According to DFT-LDA, C4HfTa3 (Pmmm) has a computed band gap of 0.00 eV. According to GGA-PBEsol, HfNbO6Sr2 (P4/mmm) has a volume of 13.4 Å³/atom. At the GGA-PBE level, NbO8Ti3 (C2/m) (remark: doubtful) shows a density of states within about 0.4 eV of the Fermi level of 0.357 states/eV per atom. At the GGA-PBEsol level, Ba3O9SrTa2 (P-3m1) (+1.6% biaxial strain in the (11-20) plane, other dimensions held) shows a hole mass (harmonic mean over directions) of 1.832 m_e and a mean in-plane stress, positive in tension of 3.266 GPa. At the PBE+U level, Eu2Ru5Ge9 (I4/mmm) shows a formation energy of -0.15 eV/atom. According to GGA-PBEsol, AsB2N (R3m) has a density of states within about 0.2 eV of the Fermi level of 0.071 states/eV per atom. According to PBEsol+D3, GaAl2PAs2 (P3m1) (+0.75% uniaxial strain along [0001]) has a hole mass (harmonic mean over directions) of 0.193 m_e, an energy relative to the unstrained cell of 0.513 meV/atom and a uniaxial stress, positive in tension of 1.019 GPa. According to MACE-MPA-0 (machine-learned potential), Ag2Cu3Ni3Pd4 (P3m1) has an elastic constant C11 of 224.2 GPa, an elastic constant C12 of 111.3 GPa, an elastic constant C13 of 82.61 GPa, an elastic constant C33 of 195.2 GPa and an elastic constant C44 of 15.45 GPa. According to GGA-PBE, B2FeNi (Pmc21) has a longest distance from Ni to its first shell of neighbours of 2.174 Å. According to GGA-PBE, C2TaW (P3m1) (-2.4% uniaxial strain along [1-100]) has a volume of 13.4 Å³/atom. At the MACE-MPA-0+D3(BJ) (machine-learned potential) level, CaTi2SnO6 (P4/mmm) shows a lowest optical phonon at the zone centre (negative if imaginary) of -181.0 cm⁻¹. At the PET-OMat-S (machine-learned potential) level, GdInPb (P63/mmc) (remark: without LO-TO splitting) shows a highest zone-center phonon of 119 cm-1. According to GGA-PBE, Ru4SiGe (P-6m2) has a magnetic moment of 0.15 μB/atom. According to r²SCAN, Al3GaO6 (R3) has a volume of 8.8 Å³/atom. According to HSEsol, HfO4Ti (Cmmm) has a computed smallest direct gap of 3.847 eV. At the HSE06@PBE level, MoSe8W3 (Pmm2) (-1.6% uniaxial strain along [100]) shows a computed band gap of 1.37 eV. At the r²SCAN level, Ir2NiPtSi4 (Pm) (-3% biaxial strain in the (100) plane) shows a computed band gap of 0.00 eV. According to GGA-PBEsol, AlO3Y (P3m1) (+1% biaxial strain in the (0001) plane) has a strain normal to the (0001) plane of -1.660 %. At the GGA-PBE level, CoNi3Si8 (Cmmm) (-2% uniaxial strain along [001]) shows a lattice constant a of 7.643 Å, a lattice constant b of 10.93 Å, a lattice constant c of 3.754 Å, a density of 4.868 g/cm³, a mean distance to the nearest neighbour of 2.320 Å and a shortest distance from Si to its first shell of neighbours of 2.307 Å. According to PET-OMat-S (machine-learned potential), ilmenite NaNbO3 (-1% uniaxial strain along [11-20]) has an energy relative to the unstrained cell of 0.560 meV/atom and a uniaxial stress, positive in tension of -1.322 GPa. According to PBE+D3(BJ), HfSe2 (Pa-3) has a density of 7.987 g/cm³, a mean distance to the nearest neighbour of 2.679 Å, a lattice constant a of 6.540 Å and a shortest distance from Hf to another atom of 2.679 Å. In the lab, HfSe2 (P-3m1) shows a density of 7.46 g/cm³. According to optB88-vdW, F6LaLu (P2/m) (remark: doubtful) has a hole mass (harmonic mean over directions) of 5.601 m_e. According to GGA-PBE, SnPbZr2O6 (Pmm2) (-0.75% uniaxial strain along [010]) has a longest distance from Zr to its first shell of neighbours of 2.419 Å and a mean transverse strain of 0.310 %. According to PET-OMat-S (machine-learned potential), Al2Co (P-3m1) has a lowest optical phonon at the zone centre (negative if imaginary) of 162.8 cm⁻¹.